LDA gives rhombohedral RbIO3 (#160) (remark: without LO-TO splitting) a highest Γ-point phonon frequency of 649 1/cm.
r2SCAN predicts that zinc-blende MgSe (#216) (ε_biax = -1.5% in the (110) plane) (remark: without LO-TO splitting) has a highest Γ-point phonon frequency of 281 1/cm.